| Compound | Symmetry | System | Functional | Electron affinity [eV] |
|---|---|---|---|---|
| silicon monotelluride (SiTe) | Cmc21 | nanosheet, number of layers: 1 | HSE06+D3 | 3.7 |